First-principles data

TaNbC2 (C2/m), C2/m ordered phase by r2SCAN meta-GGA => density of states within about 0.4 eV of the Fermi level 0.329 states/eV per atom, energy relative to the Cm order 0.609 meV/atom
Ca2PtRhSi2 (P2_1/m), (001) biaxial strain, ε = -0.75% by DFT (PBEsol) => density of states within about 0.4 eV of the Fermi level 0.524 states/eV per atom, energy relative to the unstrained cell 0.987 meV/atom, mean in-plane stress, positive in tension -0.974 GPa
Hf10Ga6N (P-31m), [11-20], [1-100] shear strain component = +2.25% by DFT (PBEsol) => density of states within about 0.4 eV of the Fermi level 0.675 states/eV per atom, energy relative to the unstrained cell 1.925 meV/atom, shear stress 1.616 GPa
InB7P6As2 (P3m1), (0001) biaxial strain, ε = +0.8% by r2SCAN+D3(BJ) => density of states within about 0.4 eV of the Fermi level 0.106 states/eV per atom, energy relative to the unstrained cell 1.933 meV/atom, mean in-plane stress, positive in tension 3.006 GPa
RhPdIn2 (P4/mmm), P4/mmm (form 1) before relaxation by DFT (PBEsol) => density of states within about 0.4 eV of the Fermi level 0.435 states/eV per atom, shear modulus (Hill average) 36.76 GPa, Young's modulus (Hill average) 102.3 GPa, elastic constant C11 182.9 GPa, elastic constant C12 139.6 GPa, elastic constant C13 149.8 GPa
Mn2Co3Si (P6_3/mmc), in the unit cell of Ti2Co3Si by DFT (PBEsol) => density of states within about 0.4 eV of the Fermi level 1.155 states/eV per atom, spin polarisation near the Fermi level -28.67 %, shear modulus (Hill average) 62.35 GPa, Young's modulus (Hill average) 163.6 GPa, elastic constant C11 227.9 GPa, elastic constant C12 119.8 GPa
ZrTi5S8 (Cmmm), -1.5% [001] uniaxial strain by r2SCAN meta-GGA => density of states within about 0.4 eV of the Fermi level 0.713 states/eV per atom, uniaxial stress, positive in tension -2.201 GPa
Mn2Pd3Al (P4mm), no spin by WC => density of states within about 0.4 eV of the Fermi level 1.425 states/eV per atom